DFT (r2SCAN) gives Zr₂Co₂Au (P4/mbm, No. 127) a magnetization M of 0.00 μB per atom.
hybrid DFT (HSE06) gives KDy(SO₄)₂·H₂O (P2₁/c, No. 14) (remark: 4f levels left out) a computed direct gap Eg^dir of 7.62 eV.
DFT (r2SCAN) predicts that Y₆Ru₂Ag (Immm, No. 71) has a DOS(EF) of 0.86 per eV per atom.
r2SCAN+rVV10 gives Y₆P₂Te₃S (C2/m, No. 12) an imaginary dielectric function ε2 (interband only) at 3 eV of 4.9 and an imaginary dielectric function ε2 (interband only) at 5 eV of 9.1.
DFT (r2SCAN) predicts that Ca₅Zn₄ (C2/m, No. 12) has an absorption cross section per unit volume of a small sphere in water from 400 to 700 nm of 48 μm²/μm³ and an absorption cross section per unit volume of a small sphere in water from 700 to 1350 nm of 3.4 μm²/μm³.
DFT (r2SCAN) predicts that ScMgRhGa (F4̄3m, No. 216) has a reflectance at 450 nm of 39 %, a reflectance at 550 nm of 38 %, a reflectance at 633 nm of 40 % and a reflectance at 650 nm of 49 %.
r2SCAN+rVV10 gives TlIn₂Br₄ (C2/m, No. 12) a ΔEf of -0.81 eV per atom.
r2SCAN+rVV10 predicts that Rb2PbSnBi2 (P3m1) has an average Bader volume of Rb of 31.8 Å³, an average Bader volume of Pb of 43.4 Å³, an average Bader volume of Sn of 42.8 Å³ and an average Bader volume of Bi of 47.4 Å³.
DFT (r2SCAN) gives BaCuScS₃ (Cmcm, No. 63) a number of electrons in occupied 5p states per Ba atom of 6.0, an occupied Ba 5p band center relative to the valence band maximum of -12.99 eV, a number of electrons in occupied 3d states per Cu atom of 9.7, an occupied Cu 3d band center relative to the valence band maximum of -2.09 eV, a number of electrons in occupied 3d states per Sc atom of 1.7 and a number of electrons in occupied 3p states per S atom of 5.1.
r2SCAN+SOC gives Tl₂MgSiS₄ (I4̄2m, No. 121) a r2SCAN-calculated gap including spin-orbit effects of 0.98 eV.
r2SCAN+rVV10 gives AgTeO₂F (P2₁/m, No. 11) a number of electrons in occupied 2p states per O atom of 5.0, an occupied O 2p band center relative to the valence band maximum of -3.74 eV, a number of electrons in occupied 2p states per F atom of 5.6 and an occupied F 2p band center relative to the valence band maximum of -4.29 eV.
hybrid DFT (HSE06) predicts that Cs₈Bi₂Te (Immm, No. 71) has a computed energy band gap of 0.83 eV.
DFT (r2SCAN) predicts that BaSr₅Au₄ (C2/m, No. 12) has a DOS(EF) (with SOC) of 0.63 per eV per atom.
DFT (r2SCAN) gives Sc3Cu4Zn2 (C2/m) a width of the photon-energy range with hyperbolic dispersion of 0.00 eV and a mean imaginary part of the interband dielectric function from 800 to 2500 nm of 50.
DFT (r2SCAN) gives LaSc₂Zr (Pmmm, No. 47) a plasma energy of 3.41 eV, an rms Fermi velocity ⟨v_F²⟩^(1/2) of 3.41 ×10⁵ m/s, a bulk resistivity × electron mean free path of 15.3 ×10⁻¹⁶ Ω m², a minimum plasma energy ħω_p of 2.61 eV, a maximum plasma frequency of 4.07 eV and a product of resistivity and electron mean free path along the most favourable axis of 10.9 ×10⁻¹⁶ Ω m².
DFT (r2SCAN) gives Rb₃BaMg₂H₉ (P3̄m1, No. 164) an in-plane electron effective mass m*ab of 0.62 m_e and an electron mass parallel to the c-axis of 0.64 m_e.
r2SCAN+rVV10 predicts that C₁₀H₈N₈ (P1̄, No. 2) has a CBM effective mass of 14.00 m_e.
r2SCAN+rVV10 predicts that SrInBi (Pnma, No. 62) has a number of electrons in occupied 5s states per In atom of 1.2, an EF-referenced center of mass of the occupied In 5s partial DOS of -6.15 eV, a number of electrons in occupied 5p states per In atom of 2.2, a number of electrons in occupied 6s states per Bi atom of 1.7, an EF-referenced center of mass of the occupied Bi 6s partial DOS of -11.11 eV and a number of electrons in occupied 6p states per Bi atom of 4.2.
DFT (r2SCAN) predicts that NiAg₂Zn₅ (I4/mmm, No. 139) has an imaginary dielectric function ε2 (interband only) at 0.5 eV of 65, an imaginary dielectric function ε2 (interband only) at 0.75 eV of 29, an imaginary dielectric function ε2 (interband only) at 1 eV of 20, an imaginary dielectric function ε2 (interband only) at 1.25 eV of 16, an imaginary dielectric function ε2 (interband only) at 1.5 eV of 12 and an imaginary dielectric function ε2 (interband only) at 2 eV of 15.
DFT (r2SCAN) predicts that HfTiFeRu (P4mm, No. 99) has a ΔEf of -0.48 eV per atom.
r2SCAN+rVV10 predicts that Rb₂LaBiSe₄ (P2/m, No. 10) has a closest Bi–Se contact distance of 2.97 Å, a closest La–Se contact distance of 3.01 Å and a closest Rb–Se contact distance of 3.41 Å.
r2SCAN+rVV10 gives Sr₂SnSe₅ (P2₁2₁2, No. 18) a ΔEf of -1.39 eV per atom.
r2SCAN+U+rVV10 predicts that K₃NaCr₂Br₉ (P3̄m1, No. 164) has a ΔEf of -1.44 eV per atom.
DFT (r2SCAN) predicts that Ca2Pd6SiP (Pmmn) has a number of electrons in occupied 4d states per Pd atom of 9.4, an EF-referenced center of mass of the occupied Pd 4d partial DOS of -3.12 eV, a number of electrons in occupied 3p states per Si atom of 3.0, an EF-referenced center of mass of the occupied Si 3p partial DOS of -3.38 eV, a number of electrons in occupied 3p states per P atom of 3.8 and an EF-referenced center of mass of the occupied P 3p partial DOS of -4.43 eV.
r2SCAN+rVV10 predicts that C18H9Cl3N6O3 (P-1) has a mean net atomic charge of C from Bader analysis of 0.61 e, a mean net atomic charge of H from Bader analysis of 0.11 e, a mean net atomic charge of O from Bader analysis of -1.19 e, a mean net atomic charge of N from Bader analysis of -1.28 e and a mean net atomic charge of Cl from Bader analysis of -0.23 e.
r2SCAN+U shifted to the HSE06 gap gives K₂PbCoO₄ (I4̄, No. 82) a static refractive index n(0) of 2.12, an ion-clamped dielectric constant of 4.49, an index of refraction n for 589 nm light of 2.37, a long-wavelength birefringence of 0.025, a refractive-index anisotropy at 589 nm of 0.418 and an absorption threshold for vertical transitions at α = 1 μm⁻¹ of 1.36 eV.
r2SCAN+rVV10 gives NdTe2 (P4/nmm) a wavelength at the reflectance minimum of 580 nm and a R at the reflectance dip of 25 %.
r2SCAN+rVV10 gives BaCuScTeSe₂ (Cmcm, No. 63) a closest Cu–Se contact distance of 2.43 Å, a closest Cu–Te contact distance of 2.59 Å, a closest Sc–Se contact distance of 2.78 Å and a closest Ba–Se contact distance of 3.29 Å.
r2SCAN+U predicts that AlCr₂VO₆ (R3, No. 146) has a 15 component of the elastic stiffness tensor in Voigt notation of 8.9 GPa.
DFT (r2SCAN) predicts that CrRh₂ (Cmcm, No. 63) has a (ρλ)_max (worst transport axis) of 20.7 ×10⁻¹⁶ Ω m².
r2SCAN+rVV10 predicts that Cs₂PuI₄Cl₂ (C2/m, No. 12) has a cell volume per atom of 40.8 Å^3/atom.
r2SCAN+U gives CaFeO(AsO₄) (P2₁2₁2₁, No. 19) a cell volume per atom of 12.6 Å^3/atom.